| Compound | Space group | Case | Method | Remark | Result |
|---|---|---|---|---|---|
| Fe3Co2Al | P4/mmm | (110) surface, 5.9 Å film | DFT-r2SCAN | doubtful: it includes the strain energy of another functional's geometry | surface energy 2.18 J m-2 |
| LuLaTe$_6$ | - | 2D form | SevenNet-0 (machine-learned potential) | - | ΔE$_f$ -0.99 eV/atom |
| orthorhombic Ni$_2$Fe$_3$ (001) surface | Immm | 13.3 Å thick film | MEAM (force field) | - | surface energy 2.19 J m-2 |
| orthorhombic Al$_4$Cu (001) surface | Immm | 21.1 Å thick film | DFT-r2SCAN | - | density of states within about 0.2 eV of the Fermi energy 0.367 states/eV per atom |
| hexagonal RuAg (11$\bar{2}$0) surface | P$\bar{6}$m2 | 6.7 Å thick film | DFT-PBE | - | surface energy 1.18 J m-2 |
| monoclinic ordered Al$_{0.4}$In$_{0.2}$Ga$_{0.4}$P$_{0.6}$As$_{0.4}$ (010) surface | Cm | 8.0 Å thick film | DFT-PBE | - | electron affinity χ 4.04 eV |
| triclinic CSi$_7$ | P1 | $\mathrm{Si_{C}}^{×}$ center, -0.75% biaxial strain in the (001) plane of the ordered structure, 32-atom supercell | DFT (LDA) | - | density of states within about 0.4 eV of the Fermi energy 0.064 states/eV per atom |
| rhombohedral ordered PbS$_{0.8}$Se$_{0.2}$ | R$\bar{3}$m | - | DFT-PBEsol | - | lattice parameter along the a axis 4.198 Å; c-axis length 51.40 Å; density 7.895 g/cc; average nearest-neighbour interatomic distance 2.960 Å; shortest interatomic distance 2.951 Å |
| monoclinic Al$_5$Cu (001) surface | P2/m | 13.3 Å thick film | DFT-PBE | - | work function φ 4.14 eV |
| TaSe2 | P63/mmc | V substituting for Ta, 1 in 8 | MACE-MPA-0 (machine-learned potential) | doubtful: it includes the strain energy of another functional's geometry | substitution energy E$_{sub}$ 0.47 eV |
| trigonal LuY2Ni3Sb3 | P3m1 | - | DFT-PBE | - | polycrystalline shear modulus in the Voigt-Reuss-Hill approximation 57.57 GPa; polycrystalline Young's modulus (Hill) 143.1 GPa; elastic stiffness coefficient c$_{11}$ 166.9 GPa; elastic stiffness coefficient c$_{12}$ 52.32 GPa; elastic stiffness coefficient c$_{13}$ 59.53 GPa |
| Hf2CN | R-3m | neutral C vacancy, 28-atom cell, from the pure elements | DFT-PBE | - | E$_{form}$ 2.06 eV |
| rhombohedral InLuGa$_2$O$_6$ | R3 | - | DFT-PBEsol | - | lattice parameter along the a axis 5.384 Å; c-axis length 13.96 Å; density 7.467 g/cc; average nearest-neighbour interatomic distance 2.009 Å; average distance between Lu and its 6 nearest neighbours 2.251 Å; average distance between In and its 6 nearest neighbours 2.173 Å |
| In2TeS | Pmn21 | (110) surface, 7.8 Å film | DFT-PBEsol | - | surface energy 0.24 J m-2 |
| BeMg2S2Se | P3m1 | - | HSE03 | - | theoretical largest gap near E$_F$ 3.440 eV; theoretical E$_{LUMO}$ − E$_{HOMO}$ 3.440 eV |
| orthorhombic Ag$_4$Li$_4$S$_3$O | Imm2 | - | DFT-PBE | - | hole eff. mass (directional harmonic avg.) 1.259 m₀; maximum phonon frequency at Γ (simulation cell) 549.1 cm⁻¹ |
| orthorhombic SnTiS$_4$ | Imma | - | MACE-MPA-0 (machine-learned potential) | - | ΔE$_f$ -0.80 eV/atom |
| NbReSi | P31m | neutral Re vacancy, 27-atom cell | DFT-PBEsol | - | mean outward displacement of first-shell atoms from the defect site -0.178 Å; largest displacement magnitude among host-lattice atoms 0.369 Å |
| rhombohedral Sb$_2$SeTe$_2$ | R3m | 2D form, 2-layer | PBE+D3(BJ) | - | cleaving energy 0.51 J m-2 |
| NaLiTa2O6 | R3 | - | SevenNet-0 (machine-learned potential) | - | polycrystalline shear modulus in the Voigt-Reuss-Hill approximation 31.30 GPa; polycrystalline Young's modulus (Hill) 81.69 GPa; elastic stiffness coefficient c$_{11}$ 179.8 GPa; elastic stiffness coefficient c$_{12}$ 87.99 GPa; elastic stiffness coefficient c$_{13}$ 22.64 GPa; elastic stiffness coefficient c$_{33}$ 80.97 GPa |
| GaAlN2 | P3m1 | (11-20) surface, 4.7 Å film | DFT-PBEsol | - | average nearest-neighbour interatomic distance 1.842 Å; slab thickness d between the centres of the outermost atoms 3.240 Å; shortest interatomic distance 1.801 Å |
| monoclinic AlInS$_3$ | Cm | 2D form, layer count 1 | HSE06@PBE | doubtful | E$_{vac}$ − E$_{VBM}$ 7.08 eV |
| 4H-tin(IV) sulfide | - | 2D form, 5-layer | MACE-MPA-0+D3(BJ) (machine-learned potential) | - | cleaving energy 0.38 J m-2 |
| GeSi5N8 | I-4 | C substituting for N (next to 1 Ge and 2 Si), 6.25% C | PBE0@PBE | - | theoretical E$_{LUMO}$ − E$_{HOMO}$ 2.976 eV; net μ$_{spin}$ per cell 1 μB; largest local spin magnetic moment μ$_{spin}$ 0.228 μB |
| tetragonal CdCoAs (100) surface | P4/nmm | 4.0 Å thick film | DFT-PBEsol | - | surface energy 0.85 J m-2 |
| monoclinic AlScGa$_4$As$_6$ | Cm | $\mathrm{Va_{As}}^{×}$ center (site 4 of 6), 36 atoms per supercell | DFT-HSE06 | doubtful | theoretical largest gap near E$_F$ 0.387 eV |
| cubic PtHfSi | F$\bar{4}$3m | - | PW91 | doubtful: it includes the strain energy of another functional's geometry | ΔE$_f$ -1.00 eV/atom |
| monoclinic V$_3$TiO$_8$ | P2/m | - | DFT-PBE | - | ΔE$_f$ -2.50 eV/atom |
| rhombohedral ZrHf$_2$CN | R3m | - | SevenNet-0 (machine-learned potential) | - | lowest zone-centre optic mode frequency (negative when imaginary) 62.86 cm⁻¹ |
| TaInSe2 | P-6m2 | (11-20) surface, 10.2 Å film | DFT-PBEsol | doubtful | density of states within about 0.2 eV of the Fermi energy 0.428 states/eV per atom |
| CoFe | Cmmm | (010) surface, 8.1 Å film | RPBE | doubtful: it includes the strain energy of another functional's geometry | surface energy 2.26 J m-2 |
| AlBNP | P-6m2 | - | DFT (LDA) | - | volume per atom 14.0 Å³/atom |